Calculations on LaYAgAl (P4mm) with SCAN+rVV10 yield a DOS within ~0.2 eV of E$_{F}$ of 0.671 states/eV per atom and a mean Fermi velocity ⟨v$_{F}$⟩ of 3.451 10⁵ m/s.
Calculations on tetragonal NiAgIn$_{4}$ intermetallic (P4/mmm, No. 123) with r2SCAN+rVV10 yield a DOS within ~0.2 eV of E$_{F}$ of 0.352 states/eV per atom.